DFT results

| formula | functional | remark | result |
|---|---|---|---|
| (112) boundary between rutile SnO2 grains tilted symmetrically about [1-10] | DFT-r2SCAN | not checked against measurements | W_sep (to plain, relaxed crystal faces) 3.17 J m⁻²; ideal work of cleavage of the bulk crystal on the GB planes 4.65 J m⁻² |
| the (50-52) twin boundary in WC-type TaN | DFT-r2SCAN | not checked against measurements; a lower structure may exist | W_sep (to plain, relaxed crystal faces) 3.39 J m⁻² |
| (11-28) symmetric tilt boundary about the [1-100] axis in hexagonal close-packed Zr | DFT-r2SCAN | not checked against measurements; r2SCAN puts another bulk phase lower; may depend on the cell's size; the boundary is a wide layer | W_sep (to plain, relaxed crystal faces) 3.16 J m⁻² |
| (50-52) symmetric tilt boundary about the [1-210] axis in hexagonal close-packed Ru | DFT-r2SCAN | not checked against measurements | W_sep (to plain, relaxed crystal faces) 4.87 J m⁻²; ideal work of cleavage of the bulk crystal on the GB planes 6.56 J m⁻² |
| Σ9 (114)[1-10] symmetric tilt grain boundary in rock-salt MgO | DFT-r2SCAN | not checked against measurements | W_sep (to plain, relaxed crystal faces) 2.96 J m⁻²; ideal work of cleavage of the bulk crystal on the GB planes 5.36 J m⁻² |
| twin boundary on the (-112) plane of β-Ga2O3 | DFT-r2SCAN | not checked against measurements | W_sep (to plain, relaxed crystal faces) 3.38 J m⁻²; ideal work of cleavage of the bulk crystal on the GB planes 4.04 J m⁻² |
| Σ5 [001] (430)/(100) asymmetrical tilt grain boundary in face-centered cubic aluminum | DFT-r2SCAN | not checked against measurements | W_sep (to plain, relaxed crystal faces) 1.54 J m⁻²; ideal work of cleavage of the bulk crystal on the GB planes 2.22 J m⁻² |
| Σ21 (541)[-111] symmetric tilt grain boundary in bcc Ta | DFT-r2SCAN | not checked against measurements; may depend on the cell's size | W_sep (to plain, relaxed crystal faces) 4.32 J m⁻² |